DFT results

| Compound | Space group | System | Functional | Remark | Result |
|---|---|---|---|---|---|
| monoclinic AuAsTe(100) surface | C2/m, No. 12 | film thickness 17.7 Å | DFT-PBEsol | - | work function 4.58 eV |
| rhombohedral Ca2Pd3Bi | R-3m, No. 166 | - | DFT-r2SCAN | - | lattice constant a 5.688 Å; lattice constant c 13.57 Å |
| monoclinic Sr2ScZrO6 | P2_1/c, No. 14 | neutral Sr on the Sc site, 40 atoms/cell | SOGGA | - | density of states within about 0.4 eV of the Fermi level 0.860 states/eV per atom |
| orthorhombic NiVO4 | Imma, No. 74 | Mo-on-vanadium substitution, 1 in every 6 substituted | optPBE-vdW | doubtful: the moment doesn't fit the electron count, so bands are partly filled on this k-mesh | net spin moment of the cell 6.202 μB; largest spin moment on one atom 0.929 μB |
| tetragonal Sr8Ca | I4/mmm, No. 139 | - | DFT-r2SCAN | - | lattice constant a 12.79 Å; lattice constant c 6.065 Å; density 2.482 g/cm³; mean distance to the nearest neighbour 4.212 Å; shortest distance between two atoms 4.189 Å |
| tetragonal BaIrGa6 | P4/mmm, No. 123 | - | DFT-HSE06 | - | density of states within about 0.4 eV of the Fermi level 0.328 states/eV per atom |
| orthorhombic Na4TlI5(010) surface | Immm, No. 71 | film thickness 6.6 Å | HISS+SOC | - | calculated band gap 4.17 eV |
| hexagonal Zr3C2Sn | P6_3/mmc, No. 194 | Sc-on-Zr substitution (3-fold site), 1 in every 18 substituted | DFT-r2SCAN | doubtful | substitution energy 0.04 eV |
| monoclinic AgCu2 | Cm, No. 8 | neutral Ag vacancy (site 1 of 3), 36-site supercell, μ_Cu at the Cu-rich limit | MACE-MPA-0 (machine-learned potential) | - | defect formation energy 0.96 eV |
| tetragonal MgPt2Ni(100) surface | I4/mmm, No. 139 | film thickness 3.9 Å | DFT-r2SCAN | - | surface energy 1.71 J/m² |
| monoclinic Na2Li3RuO4 | C2, No. 5 | - | PBEsol+SOC | - | largest spin moment on one atom 2.110 μB; largest orbital moment on one atom, in size 0.082 μB |
| monoclinic tungsten diarsenide (WAs2) | C2/m, No. 12 | Br-on-As substitution (6-fold site), 1 in every 24 substituted | DFT-HSE06 | - | density of states within about 0.4 eV of the Fermi level 0.305 states/eV per atom |
| tetragonal Ir12CoRu2 | I4/m, No. 87 | - | DFT-r2SCAN | - | volume 14.0 Å³ per atom |
| orthorhombic WRhPt | Imm2, No. 44 | - | DFT-PBEsol | - | density of states within about 0.2 eV of the Fermi level 0.583 states/eV per atom; mean Fermi velocity 5.756 10⁵ m/s; shear modulus (Hill average) 160.1 GPa; Young's modulus (Hill average) 411.6 GPa; Poisson's ratio (Hill average) 0.285; longitudinal speed of sound in a polycrystal 5.392 km/s |
| IrCo5Ni | I4mm | - | BLYP | - | density of states within about 0.2 eV of the Fermi level 1.260 states/eV per atom; spin polarisation near the Fermi level -43.01 %; largest spin moment on one atom 1.638 μB |
| Hf2Ru6C | Fm-3m | neutral Ru vacancy, 36-atom cell, from the pure elements | DFT-PBEsol | - | defect formation energy 2.09 eV |